Simulation summary

low-density non-crystalline InGaZnO4 (mass density 5.24 g/cm³), Zn atom (bonded to 4 O and 1 H; to 4 O without the defect; 1.77 Å from the defect) at interstitial H (charge -1; as H on metal; nearest metals Ga at 1.6 Å, Zn at 1.8 Å, Ga at 3.0 Å, Zn at 3.2 Å and Ga at 3.3 Å) by LAK on r2SCAN geometries (remark: such values missed their lab check; a learned potential made the glass; usually not the lowest form at this charge) → C_Q(⁶⁷Zn) 29.1 MHz
amorphous InZnO_x (In/Zn = 1/3), Zn atom (neighbours O at 1.99, 1.99 and 1.99 Å; H at 1.62 Å; nearest metal Zn at 2.91 Å; 1.62 Å from the defect) at interstitial H (charge -1; as H on metal; nearest metals Zn at 1.6 Å, Zn at 1.8 Å, In at 2.2 Å, Zn at 2.6 Å and Zn at 3.4 Å) by HSE06 on r2SCAN geometries (remark: such values missed their lab check; a learned potential made the glass; usually not the lowest form at this charge; includes a lasting rearrangement of the glass) → C_Q(⁶⁷Zn) 10.5 MHz, ηQ 0.69
amorphous In-Ga-Zn oxide (In:Ga:Zn = 2:1:1), Zn atom (bonded to 5 O; to 4 O without the defect; 2.35 Å from the defect) at interstitial H (charge +1; as a hydroxyl; nearest metals Zn at 2.3 Å, Ga at 2.4 Å, Zn at 2.9 Å, Zn at 3.0 Å and In at 3.0 Å) by LAK on r2SCAN geometries (remark: such values missed their lab check; a learned potential made the glass; the structure isn't a minimum in HSE06) → C_Q(⁶⁷Zn) 16.5 MHz
amorphous 2:3:1 indium-gallium-zinc oxide, Zn atom (bonded to 4 O; 3.27 Å from the defect) at an O vacancy holding two H (charge +2; as one H on metal and a hydroxyl; the missing O was bonded to 1 In and 2 Ga; nearest metals Ga at 2.0 Å, In at 2.0 Å, Ga at 2.5 Å, Zn at 3.5 Å and Ga at 3.5 Å) by r²SCAN (remark: such values missed their lab check; a learned potential made the glass) → C_Q(⁶⁷Zn) 14.8 MHz, ηQ 0.42
amorphous 3:1:2 indium-gallium-zinc oxide, Zn atom (bonded to 4 O; 2.66 Å from the defect) at interstitial H (charge +1; as a hydroxyl; nearest metals Zn at 2.5 Å, In at 2.5 Å, Zn at 2.7 Å, In at 2.8 Å and Ga at 3.5 Å) by r²SCAN (remark: such values missed their lab check; a learned potential made the glass; includes a lasting rearrangement of the glass) → C_Q(⁶⁷Zn) -18.5 MHz, ηQ 0.30
amorphous 4:2:3 indium-gallium-zinc oxide, Zn atom (bonded to 4 O at 1.88 to 1.99 Å), defect-free quenched configuration #4 by r²SCAN (remark: such values missed their lab check; a learned potential made the glass) → C_Q(⁶⁷Zn) -23.1 MHz, ηQ 0.53
amorphous 2:1:3 indium-gallium-zinc oxide, Zn atom (bonded to 5 O; 3.11 Å from the defect) at an O vacancy (charge 0; the missing O was bonded to 1 In and 2 Zn; nearest metals In at 1.2 Å, Zn at 2.3 Å, Zn at 2.4 Å, In at 3.0 Å and Zn at 3.1 Å) by r²SCAN (remark: such values missed their lab check; a learned potential made the glass; includes a lasting rearrangement of the glass) → C_Q(⁶⁷Zn) -14.9 MHz, ηQ 0.49
amorphous 1:3:2 indium-gallium-zinc oxide, Zn atom (bonded to 5 O; to 4 O without the defect; 2.61 Å from the defect) at interstitial H (charge -1; as a hydroxyl; nearest metals Ga at 2.4 Å, Zn at 2.6 Å, In at 2.9 Å, Zn at 3.0 Å and Zn at 3.0 Å) by r²SCAN (remark: such values missed their lab check; a learned potential made the glass; metals trap two of the electrons, and in HSE06 such forms are almost never as stable as charge +1; includes a lasting rearrangement of the glass; the sign means little, as η is near 1) → C_Q(⁶⁷Zn) 12.0 MHz, ηQ 0.96
amorphous 1:1:4 indium-gallium-zinc oxide, Zn atom (bonded to 3 O; to 4 O without the defect; 2.32 Å from the defect) at an O vacancy holding two H (charge +2; as one H on metal and a hydroxyl; the missing O was bonded to 4 Zn; nearest metals Zn at 2.0 Å, Zn at 2.3 Å, Zn at 2.3 Å, Zn at 2.3 Å and Zn at 3.5 Å) by LAK on r2SCAN geometries (remark: such values missed their lab check; a learned potential made the glass) → C_Q(⁶⁷Zn) 56.5 MHz
amorphous 1:1:2 indium-gallium-zinc oxide, Zn atom (bonded to 4 O; 3.40 Å from the defect) at an O vacancy holding one H (charge +1; as H on metal; the missing O was bonded to 2 Ga and 1 Zn; nearest metals Ga at 1.8 Å, Ga at 2.1 Å, Ga at 3.2 Å, Zn at 3.4 Å and Zn at 3.4 Å) by r²SCAN (remark: such values missed their lab check; a learned potential made the glass; includes a lasting rearrangement of the glass) → C_Q(⁶⁷Zn) -18.8 MHz, ηQ 0.55
amorphous 5:1:6 indium-gallium-zinc oxide, Zn atom (bonded to 3 O and 1 H; to 4 O without the defect; 1.72 Å from the defect) at an O vacancy holding one H (charge -1; as H on metal; the missing O was bonded to 1 In, 1 Ga and 1 Zn; nearest metals In at 1.7 Å, In at 2.0 Å, In at 2.3 Å, Zn at 2.3 Å and Zn at 3.7 Å) by r²SCAN (remark: such values missed their lab check; a learned potential made the glass; the structure isn't a minimum in HSE06; metals trap two of the electrons, and in HSE06 such forms are almost never as stable as charge +1) → C_Q(⁶⁷Zn) 33.5 MHz, ηQ 0.24
amorphous In-Ga-Zn oxide (In:Ga:Zn = 2:1:2), Zn atom (bonded to 5 O; 3.81 Å from the defect) at an O vacancy (charge +2; the missing O was bonded to 2 In and 2 Zn; nearest metals In at 2.4 Å, Zn at 2.7 Å, In at 2.8 Å, Zn at 3.2 Å and In at 3.6 Å) by LAK on r2SCAN geometries (remark: such values missed their lab check; a learned potential made the glass; includes a lasting rearrangement of the glass) → C_Q(⁶⁷Zn) -18.0 MHz
amorphous 1:3:6 indium-gallium-zinc oxide, Zn atom (bonded to 4 O; 2.47 Å from the defect) at interstitial H (charge +1; as a hydroxyl; nearest metals Zn at 2.5 Å, Zn at 2.5 Å, In at 2.7 Å, Ga at 2.9 Å and Zn at 3.0 Å) by r²SCAN (remark: such values missed their lab check; a learned potential made the glass; the structure isn't a minimum in HSE06; the sign means little, as η is near 1) → C_Q(⁶⁷Zn) -26.1 MHz, ηQ 0.97
amorphous 5:1:3 indium-gallium-zinc oxide, Zn atom (bonded to 5 O; 2.35 Å from the defect) at interstitial H (charge -1; as a hydroxyl; nearest metals Zn at 2.4 Å, In at 2.5 Å, In at 2.6 Å, In at 2.9 Å and In at 3.1 Å) by LAK on r2SCAN geometries (remark: such values missed their lab check; a learned potential made the glass; it may ionize in a larger cell; metals trap two of the electrons, and in HSE06 such forms are almost never as stable as charge +1; includes a lasting rearrangement of the glass) → C_Q(⁶⁷Zn) 16.2 MHz
amorphous In-Zn oxide (In:Zn = 2:1), Zn atom (neighbours O at 1.98, 2.04, 2.06, 2.10 and 2.14 Å; nearest metal Zn at 2.85 Å; 2.65 Å from the defect) at interstitial H (charge +1; as a hydroxyl; nearest metals In at 2.6 Å, In at 2.6 Å, Zn at 2.7 Å, Zn at 2.8 Å and Zn at 3.0 Å) by r²SCAN (remark: such values missed their lab check; a learned potential made the glass; includes a lasting rearrangement of the glass) → C_Q(⁶⁷Zn) -11.7 MHz, ηQ 0.26